{"formula": "InGaZnO4 in a low-density amorphous state at 5.53 g/cm³", "case": "Ga atom (bonded to 4 O; 2.91 Å from the defect) at an O vacancy (charge +2; the missing O was bonded to 2 In and 1 Ga; nearest metals In at 2.4 Å, In at 2.5 Å, Ga at 2.9 Å, Ga at 3.0 Å and Zn at 3.1 Å)", "xc": "r²SCAN", "remark": "such values missed their lab check; a learned potential made the glass", "C_Q (e²qQ/h) of ⁷¹Ga [MHz]": 14.1, "electric field gradient asymmetry parameter": 0.76}